DFT results

Compound, Symmetry, Case, Method, Remark, Result
the reaction Ir(acac)(CO)2* → Ir(acac)(CO)* + CO* on Ir(111) precovered with 5.0 O per nm², -, "1.61 nm² cell, acac: acetylacetonate", rev-vdW-DF2, this method missed its lab check on clean surfaces' barriers, "activation barrier from the adsorbed reactant 0.54 eV; energy of the transition state relative to the gas-phase reactant -1.95 eV; energy of the transition state less that on the clean surface, both relative to the gas 0.62 eV"
reactant complex of the gas-phase reaction Mo(cyclo[CH2CHCHCHCHCHCH])(CO)2 + SiH(OSiH3)3 → MoH(cyclo[CH2CHCHCHCHCHCH])(Si(OSiH3)3)(CO)2, -, singlet; second reactant: a molecular model of a hydride; surface modeled: silica, PBE0-D3(BJ)//ωB97X-D3(BJ), not checked against measurements, enthalpy at 298 K relative to the separated reactants -81.6 kJ/mol
Si(111) with every top Si atom bearing a single H, -, "etch step (*Si)SiH3 + H2O(g) → *SiH + SiH3(OH)(g) (H2O breaking the last Si-Si back bond), surface area of 1.15 nm² per cell", HSE06-D3(BJ)//r2SCAN+rVV10, not checked against measurements, "adsorption energy before reaction (negative if bound) -0.14 eV; reaction energy (from the separated reactants to the separated products) -0.25 eV; reaction energy (from the separated reactants to the adsorbed products, before desorption) -0.51 eV; desorption energy of the gaseous product 0.26 eV"
tetragonal-phase (P4mm) PbTiO3(001) with RuO2-terminated SrRuO3(001) top and bottom contacts shorted together, -, "13 cation planes thick, ending in PbO, cubic perovskite SrRuO3 strained to fit the film, abrupt single-domain model, at the interface that the polarization points toward", r2SCAN+rVV10, not checked against measurements, areal density of contacts from the film's O to the electrode's Ru 6.6 per nm²; shortest length of contacts from the film's O to the electrode's Ru 2.09 Å; mean length of contacts from the film's O to the electrode's Ru 2.09 Å; areal density of contacts from the film's Pb to the electrode's Ru 26.6 per nm²; shortest length of contacts from the film's Pb to the electrode's Ru 3.29 Å; mean length of contacts from the film's Pb to the electrode's Ru 3.29 Å
"HfO2:Si (Pca2₁, Si on 6.25% of cation sites)", -, "zero external stress, one special quasi-random Hf30Si2O64 cell, domain-wall-free switching with interchange of the spacer and polar layers", LDA, not checked against measurements, "switching barrier 69.3 meV per formula unit; energy of the reversed state relative to the start, with the dopants left in place 0.0 meV per formula unit; spontaneous polarization (half the charge switched along c) 45.4 μC/cm²"
SiCl overlayer on Mo(110), -, in-plane cell area 1.12 nm², RPBE//rev-vdW-DF2, lies above a mixture of thinner and denser layers in rev-vdW-DF2, "mean formation energy per adsorbate (11.6 per nm², against SiH4(g), HCl(g) and H2(g)) -0.90 eV"
single N-for-O substitution in an amorphous oxide with cation composition In:Ga:Zn = 1:3:2, -, -, r²SCAN, "a learned potential made the glass; not checked against measurements, and a related check on crystals missed", standard deviation over sites of the transition level (+1/-1) 0.18 eV; standard deviation over sites of the transition level above valence band (+1/-1) 0.15 eV
hexagonal tantalum(III) nitride (TaN), P-62m, "Cl bound to the Ta vacancy, lowest-energy Ta site, Cl coordinated by 1 Ta and 6 N", r2SCAN+rVV10 on rescaled r2SCAN geometries, "not checked against measurements; the small cell strains the interstitial, raising its energy; includes the vacancy's move to another kind of site", "binding energy of interstitial Cl to the vacancy (positive if they attract, without zero-point energy) 3.79 eV; binding energy of interstitial Cl to the vacancy (positive if they attract, with zero-point energy from r2SCAN) 3.81 eV"
α-aluminum(III) oxide, -, "C interstitial, +4 charge state, 1 × 10²⁰ defects per cm³, excluding scattering by free carriers, isotropic average", HSE06 (partly with r2SCAN force constants) + T-matrix and Boltzmann transport, the same calculation in r2SCAN missed its lab check on dopants that give free carriers; the defect's scattering is probably a little low, "lattice thermal conductivity at 300 K (with only the defect's force-constant change, as if it had no mass) 27.8 W/(m K)"
a-InGaZnO4 at a low density of 5.53 g/cm³, -, "O atom (bonded to 1 In, 1 Ga and 1 Zn at 1.87 to 2.11 Å), pristine structure from quench run 4", LAK on r2SCAN geometries, such values missed their lab check; a learned potential made the glass, quadrupole coupling C_Q of ¹⁷O 4.73 MHz
elemental ruthenium (Ru), -, "vacancy-assisted diffusion of substitutional vanadium on Ru sites, path: the lowest for long-range travel", RPBE, -, migration barrier 1.88 eV
"bare Cu(111) versus methylated amorphous SiO2 (a model of SiOCH), with 2.8 Si-CH3 and 1.4 OH per nm²", -, "initial uptake of SiH2I2 after the inhibitor (dimethylamino)trimethylsilane (100 Pa; a layer with a one-molecule gap in each cell wherever it stays, which leaves SiOCH with none), precursor at 10 Pa", transition-state theory on rev-vdW-DF2//r2SCAN+rVV10 (no better than guessing on published processes), "this method missed its lab check on sticking probabilities; first steps on ideal surfaces, not a film's selectivity; one patch of a glass that a learned potential made; the slab may have a lower form; this approach missed its lab check on selectivity; uptake on Cu(111) may be too high", log10 of the uptake rate on Cu(111) over that on SiOCH (250 °C) 10.0; log10 of the uptake rate on Cu(111) over that on SiOCH (400 °C) 9.0; log10 of the uptake rate on Cu(111) over that on SiOCH (550 °C) 8.4